Compound, Space group, Case, Method, Remark, Result
Ti₂NbC, -, "(100) surface slab, ≈10-Å-thick layer, indices in the ordered crystal's lattice basis", HSE12s, -, electronic density of states near the Fermi level (within about 0.2 eV) 0.785 states/eV per atom
tetragonal MoRh₂Cu (100) surface, I4/mmm, 5.8 Å slab, GGA-PBEsol, -, electronic density of states near the Fermi level (within about 0.2 eV) 1.135 states/eV per atom
hexagonal Pt₃Pd (101̄0) surface, P6₃/mmc, 9.4 Å slab, LDA, doubtful, electronic density of states near the Fermi level (within about 0.2 eV) 1.205 states/eV per atom
orthorhombic Ti₂As (001) surface, Pnma, 16.3 Å slab, optB88-vdW, -, electronic density of states near the Fermi level (within about 0.2 eV) 0.962 states/eV per atom
RhAl8, I4/mmm, "(100) surface, 16.8 Å film", WC, -, electronic density of states near the Fermi level (within about 0.2 eV) 0.462 states/eV per atom
monoclinic Ag₂GaS₃ (010) surface, Cc, 6.0 Å slab, GGA-PBEsol, -, electronic density of states near the Fermi level (within about 0.2 eV) 0.810 states/eV per atom
tetragonal AuCu₂Zn (100) surface, I4̄m2, 9.4 Å slab, HSE, doubtful, electronic density of states near the Fermi level (within about 0.2 eV) 0.203 states/eV per atom
trigonal U₄ReOsAl₆ (101̄0) surface, P3̄m1, 13.6 Å slab, SOGGA, -, electronic density of states near the Fermi level (within about 0.2 eV) 1.556 states/eV per atom; DOS spin polarization near E_F 11.97 %; maximum local spin moment 1.105 Bohr magnetons
orthorhombic Ni₅As₂ (110) surface, Ibam, 10.3 Å slab, r²SCAN+rVV10, -, electronic density of states near the Fermi level (within about 0.2 eV) 0.669 states/eV per atom
rhombohedral ZrNb₂CrC₄ (112̄0) surface, R3m, 6.3 Å slab, r²SCAN, doubtful, electronic density of states near the Fermi level (within about 0.2 eV) 0.333 states/eV per atom; DOS spin polarization near E_F -20.81 %; maximum local spin moment 2.092 Bohr magnetons
PdPb₂, -, "(100) surface slab, thickness ≈ 14 Å, Sn substituted for the outermost Pb", TM, doubtful, electronic density of states near the Fermi level (within about 0.2 eV) 0.578 states/eV per atom
YAu8Al2, C2/m, "(110) surface, 4.0 Å film", HSE, -, electronic density of states near the Fermi level (within about 0.2 eV) 0.274 states/eV per atom
orthorhombic TaNbNi (010) surface, Fddd, 4.2 Å slab, MVS, -, electronic density of states near the Fermi level (within about 0.2 eV) 1.359 states/eV per atom
hexagonal TaCrAlC (112̄0) surface, P6̄m2, 4.5 Å slab, GGA-PBEsol, -, electronic density of states near the Fermi level (within about 0.2 eV) 0.666 states/eV per atom; DOS spin polarization near E_F 1.78 %; maximum local spin moment 0.160 Bohr magnetons
cubic MgScZnIn, F4̄3m, -, HSE, -, electronic density of states near the Fermi level (within about 0.2 eV) 0.295 states/eV per atom; mean Fermi speed 6.679 10⁵ m/s
rhombohedral CoPt₃ (101̄0) surface, R3̄m, 7.8 Å slab, r²SCAN, -, electronic density of states near the Fermi level (within about 0.2 eV) 0.983 states/eV per atom; DOS spin polarization near E_F -25.78 %; maximum local spin moment 2.326 Bohr magnetons
trigonal Ni₆Cu₃Sn₂Sb (101̄0) surface, P3̄m1, 3.6 Å slab, optPBE-vdW, -, electronic density of states near the Fermi level (within about 0.2 eV) 0.641 states/eV per atom
tetragonal PtCu₃ (100) surface, I4/mmm, 3.7 Å slab, HSE, -, electronic density of states near the Fermi level (within about 0.2 eV) 0.333 states/eV per atom
tetragonal FeZn₂ (001) surface, I4₁/amd, 5.4 Å slab, HSE, -, electronic density of states near the Fermi level (within about 0.2 eV) 0.257 states/eV per atom; DOS spin polarization near E_F -2.10 %; maximum local spin moment 2.918 Bohr magnetons
V6Mo, R-3, "(11-20) surface, 16.7 Å film", SCAN+rVV10, -, electronic density of states near the Fermi level (within about 0.2 eV) 1.422 states/eV per atom
orthorhombic ScRhAs (001) surface, Pnma, 11.2 Å slab, GGA-PBEsol, -, electronic density of states near the Fermi level (within about 0.2 eV) 0.778 states/eV per atom
tetragonal La₂Ni₄P₃, I4̄m2, -, r²SCAN+rVV10, -, electronic density of states near the Fermi level (within about 0.2 eV) 0.269 states/eV per atom
hexagonal NbCrSi (101̄0) surface, P6̄2m, 5.7 Å slab, HSEsol, -, electronic density of states near the Fermi level (within about 0.2 eV) 0.466 states/eV per atom; DOS spin polarization near E_F -52.31 %; maximum local spin moment 2.896 Bohr magnetons
tetragonal CuIn₅ (100) surface, I4/mcm, 10.4 Å slab, r²SCAN, -, electronic density of states near the Fermi level (within about 0.2 eV) 0.416 states/eV per atom